First-principles data

We ran r2SCAN+U on La2ZnVO6 (P21/c) and found that its dE_g/dP is -8.8 meV/GPa, its calculated band gap volume deformation potential is 1.41 eV, its calculated V(∂Eg^dir/∂V) is 1.46 eV, its d ln M/d ln V is 0.43 and its B is 161 GPa.
When Ti2FeIr2CuIn2 (P-4m2) is calculated with DFT (r2SCAN), the electric field gradient Vzz at Ti is -0.96 ×10²¹ V/m², the η of the EFG at Ti is 0.84, the magnitude of CQ(Ti) is 5.71 MHz, the position of the highest-frequency peak in the titanium NQR spectrum is 1.13 MHz, the electric field gradient Vzz at Fe is -0.63 ×10²¹ V/m² and the η of the EFG at Fe is 0.00.
We ran r2SCAN+rVV10 on Rb3K2NaI6 (C2/m) and found that its average Bader volume per Rb atom is 30.3 Å^3, its average Bader volume per K atom is 22.7 Å^3, its average Bader volume per Na atom is 11.2 Å^3 and its average Bader volume per I atom is 62.5 Å^3.
When Rb2AgAsCl6 (Fm-3m) is calculated with r2SCAN+rVV10, the position of the highest-frequency peak in the chlorine NQR spectrum is 15.9 MHz.
When RbVOF4 (P21/c) is calculated with DFT (r2SCAN), the conduction-band density-of-states effective mass is 47 m0, the conduction band effective density of states Nc at 300 K is 8.2e+21 cm⁻³, the energy difference between the first and second conduction bands is 0.00 eV, the mh is 8.1 m0, the hole density-of-states effective mass is 11 m0 and the valence band effective density of states Nv at 300 K is 8.6e+20 cm⁻³.
We ran r2SCAN+rVV10 on La8PtP3Te4 (R-3m) and found that its volume magnetization μ0M is 0.043 T and its spin polarization at EF is -26 %.
We ran DFT (r2SCAN) on HfNbFe2 (Fm-3m) and found that its intensity reflection coefficient at 450 nm is 58 %, its intensity reflection coefficient at 550 nm is 56 %, its intensity reflection coefficient at 633 nm is 59 % and its intensity reflection coefficient at 650 nm is 58 %.
We ran hybrid DFT (HSE06) on C20H18 (C2) and found that its calculated energy band gap is 3.80 eV.